Calculated properties

NiCu3Al2 [P-3m1] by HSE06 → calculated energy gap 0.00 eV
ordered Sc0.25Ga0.5Al0.25N [R-3m] by HSE12 → calculated energy gap 3.08 eV
Na3TeF [Pm-3m] by HSE06 → calculated energy gap 3.19 eV
LiAlS2 [I-42d] by HSE06 → calculated energy gap 4.59 eV